Computed values

Within HSE06-D3//r2SCAN+rVV10, aniline adsorbed on hydroxylated α-Al2O3(0001), with 15.3 bridging OH per nm² (coverage 0.73 per nm², intact) (remark: not checked against measurements) is found to have an adsorption energy (negative if bound) of -0.82 eV. Within HISS, N_O in a-InGaZnO4 (at an O site originally bonded to Ga at 1.83 Å, Ga at 1.85 Å, Zn at 1.96 Å) (remark: a learned potential made the glass; not checked against measurements, and a related check on crystals missed; one site in one model) is found to have a transition level below conduction band (+1/-1) of 1.33 eV and a transition level above valence band (+1/-1) of 2.12 eV. Within HISS, a water molecule taken up intact or as two OH groups by an amorphous oxide of indium, gallium and zinc in the atomic ratio 2:1:2 (at a site beside a void where it rests at charge 0 as a whole molecule, with O bonded to Zn at 2.07 Å) (remark: a learned potential made the glass; not checked against measurements, and a related check on crystals missed; one site in one model) is found to have an energy as two hydroxyls less that as the whole molecule of -0.10 eV. H transfer from adsorbed SiH2I2 to the Ni/Si-terminated NiSi(010) surface (unit cell with b < a < c) to give SiHI2* and H* was studied in harmonic transition-state theory on optB88-vdW//rev-vdW-DF2 (remark: the same calculation in rev-vdW-DF2 missed its lab check on barriers), where its log10 of the forward rate constant in s⁻¹ (200 °C) equals 12.8, its log10 of the forward rate constant in s⁻¹ (300 °C) equals 12.9, its log10 of the forward rate constant in s⁻¹ (400 °C) equals 13.0 and its log10 of the reaction probability per collision from the gas (300 °C) equals 0.0.